{"compound": "Bi on InAlP2(110)", "method": "DFT-r2SCAN", "interface energy [J/m²]": 0.62}
{"compound": "ZnO(0001) contacted by Ti3Pt5", "method": "DFT-r2SCAN", "interface energy [J/m²]": -0.24}
{"compound": "AlN(000-1) contacted by Lu3Si5", "method": "DFT-r2SCAN", "interface energy [J/m²]": 1.36}
{"compound": "Ga2AsP(001) contacted by PdSi", "method": "DFT-r2SCAN", "interface energy [J/m²]": 0.85}
{"compound": "CdSe(0001) contacted by TiSi2", "method": "DFT-r2SCAN", "interface energy [J/m²]": 0.72}
{"compound": "4H-SiC(000-1) contacted by PtGe", "method": "DFT-r2SCAN", "interface energy [J/m²]": 1.27}
{"compound": "AlP(001) contacted by MgIn", "method": "DFT-r2SCAN", "interface energy [J/m²]": 0.43}
{"compound": "InGaP2(110) contacted by YGa6", "method": "DFT-r2SCAN", "interface energy [J/m²]": -0.58}
{"compound": "YZn on β-Ga2O3(100)", "method": "DFT-r2SCAN", "interface energy [J/m²]": -5.11}
{"compound": "AlGaSb2(001) contacted by Ba", "method": "DFT-r2SCAN", "interface energy [J/m²]": -2.55}
{"compound": "SiGe(110) contacted by Zn", "method": "DFT-r2SCAN", "interface energy [J/m²]": 0.84}
{"compound": "Ru2Si on Si(110), with segregated Hf", "method": "DFT-r2SCAN", "interface energy [J/m²]": -0.69}
{"compound": "Si(110) contacted by NiSi, with segregated P", "method": "DFT-r2SCAN", "interface energy [J/m²]": 1.12}
{"compound": "Pd3Sn on ZnO(000-1)", "method": "DFT-r2SCAN", "interface energy [J/m²]": 1.24}
{"compound": "AlGaSb2(001) contacted by ScGe", "method": "DFT-r2SCAN", "interface energy [J/m²]": 0.18}
{"compound": "Zr2Pd on Ga2AsSb(110)", "method": "DFT-r2SCAN", "interface energy [J/m²]": -0.12}